Simulation summary

Formula, Functional, Remark, ρ [g/cm^3]
amorphous Si₀.₇₇Y₀.₁₈B₀.₀₅O₀.₈₈N₀.₆₇, r²SCAN+rVV10, a learned potential made the glass, 3.16